DFT results

With AM05, we obtain for MgZr4N5 (Immm) (ε_biax = +3% in the (001) plane) a DOS within ~0.2 eV of E_F of 0.263 states/eV per atom.

With DFT-LDA, we obtain for ZnHg3P8 (C2/m) (+1.5% biaxial strain in the (100) plane, other dimensions held) a calculated energy band gap of 0.00 eV.